r2SCAN+rVV10 run on Ge3O4F4 (P2/m, no. 10) finished: net magnetic moment μ = 0.0 μ_B/atom